LAK on r²SCAN geometries gives an O atom (bonded to 1 In, 1 Ga and 2 Zn; 2.71 Å from the defect) at an O vacancy holding one H (charge +1; as H on metal; the missing O was bonded to 1 In and 2 Ga; nearest metals Ga at 1.7 Å, In at 2.2 Å, Ga at 2.5 Å, Zn at 3.0 Å and Ga at 3.5 Å) in amorphous InGaZnO4 of low density (5.53 g/cm³) (remark: such values missed their lab check; a learned potential made the glass) a ¹⁷O QCC (C_Q) of 1.24 MHz.